Calculated properties

compound  symmetry  system  method  remark  calculated gap between the highest occupied and lowest unoccupied levels [eV]
AuCoF6  -  2D sheet  vdW-DF-cx  -  0.417
Sb4Te3  R-3m  Mn substituting for Sb (site 4 of 4), 12.5% Mn  optPBE-vdW  doubtful: the moment doesn't fit the electron count, so bands are partly filled on this k-mesh  0.000
AgGaP2Se6  P-31c  Ge substituting for Ga, 1 in 4  DFT-LDA  -  0.000
KAgF4  I4/mcm  -  TASK  -  2.466